DFT results

W impurity at the Σ9 (114)[1-10] symmetric tilt grain boundary in face-centered cubic Rh, substituting on the most compressed Rh site, one solute atom per 1.23 nm² | DFT-r2SCAN (remark: this method missed its lab check) | segregation energy from a substitutional site in bulk Rh (negative if bound) 0.22 eV